First-principles data

When a (10-10) slab of MgHfSn2 (space group R-3m) (8.6-Å-thick slab) is calculated with DFT (PBEsol), the surface formation energy is 0.97 J m-2.

We ran DFT (PBEsol) on a (10-10) slab of La2CrAl3 (space group P63/mmc) (9.9-Å-thick slab) and found that its workfunction is 2.85 eV.

We ran hybrid DFT (HSE06) on the neutral aluminum vacancy (next to 4 P) in Al8NP7 (space group P-4m2) (vs. pure elements, 64 atoms/cell) (remark: doubtful: it includes the strain energy of another functional's geometry) and found that its defect formation enthalpy ΔHf is 5.98 eV.

When Mg7InSn2 (space group I4/mmm) is calculated with DFT (r2SCAN), the average DOS within approximately ±0.2 eV of the Fermi level is 0.194 states/eV per atom.

We ran DFT (r2SCAN) on Pb4AsI5 (space group C2/m) and found that its average volume per atom is 40.3 A^3/atom.

We ran HSE12s on the (11-20) surface of Ni2SnSb (space group P-6m2) (5.9 Å film) and found that its average DOS within approximately ±0.2 eV of the Fermi level is 0.348 states/eV per atom.

We ran HSEsol on HfZrCN (space group P4mm) and found that its average DOS within approximately ±0.4 eV of the Fermi level is 0.198 states/eV per atom.

When ordered Mg0.4Zn0.6S0.8Se0.2 (space group Cm) is calculated with DFT (PBEsol), the average volume per atom is 21.1 A^3/atom.